Calculated properties

According to LDA, zinc-blende Sn0.5Ge0.5 ((110) in-plane biaxial strain of -2.25%, no out-of-plane cell relaxation) has a density of states within about 0.2 eV of the Fermi level of 0.031 states/eV per atom, an energy relative to the unstrained cell of 12.91 meV/atom and a mean in-plane stress, positive in tension of -3.466 GPa.
According to HSE06, cubic Y2ZnIn [#225] (biaxially strained by +1% in the (110) plane) has a density of states within about 0.2 eV of the Fermi level of 0.527 states/eV per atom, a mean Fermi velocity of 4.629 10⁵ m/s, an energy relative to the unstrained cell of 1.940 meV/atom and a mean in-plane stress, positive in tension of 1.275 GPa.